Calculated properties

an N dangling bond (backed by three Ga) near the interface of Al2SiO5 on GaN(0001), 1.3 Å into the GaN from interface 2, the N face, (000-1), of GaN against Al2SiO5
functional: HSE06
remark: one site in one model; this method failed its lab check on Si and SiC
transition level above valence band of GaN (0/-1): 1.34 eV

N vacancy near the interface of pseudomorphic Al0.25Ga0.75N on GaN(0001), in GaN, 0.9 Å from interface 2 (GaN (000-1), N face, against Al0.25Ga0.75N), 1 Al + 3 Ga neighbours
functional: HSE06
remark: one site in one model; one charge is only metastable; this method missed its lab check
transition level above valence band of GaN (0/-1): 3.34 eV
transition level below conduction band of GaN (0/-1): -0.13 eV
transition level above valence band of Al0.25Ga0.75N (0/-1): 3.54 eV
transition level below conduction band of Al0.25Ga0.75N (0/-1): 0.17 eV

an O vacancy near the interface of Al2O3 on GaN(0001), 1.1 Å into the amorphous Al2O3 from interface 1, the Ga face, (0001), of GaN against Al2O3, at a site bonded to 2 Al + 1 Ga
functional: TASK
remark: one site in one model; includes a wider rearrangement of the stack; a lower structure may be missing; the same calculation in HSE06 missed its lab check
transition level above valence band of GaN (+2/0): 1.77 eV

interstitial H near the interface of Si3N4 on the polar faces of GaN, in a-Si3N4, 2.5 Å from the Si3N4/GaN(000-1) interface (N face, interface 2), bound to 1 N for q = +1 and 1 Si for q = -1
functional: HSE06
remark: one site in one model; a metastable level; the H stays a proton, with its electrons on the stack's own atoms; its depth differs with its charge; this method missed its lab check
transition level above valence band of GaN (0/-1): 2.50 eV
transition level below conduction band of GaN (0/-1): 0.71 eV
transition level above valence band of amorphous Si3N4 (0/-1): 2.14 eV
transition level below conduction band of amorphous Si3N4 (0/-1): 2.30 eV

Ga dangling bond back-bonded to three N atoms near the SiO2/GaN(1-100) interface, 0.6 angstroms inside the GaN from interface 1
functional: r²SCAN
remark: one site in one model; one charge is only metastable; the same calculation in HSE06 failed its lab check on Si and SiC
transition level above valence band of GaN (0/-1): 3.12 eV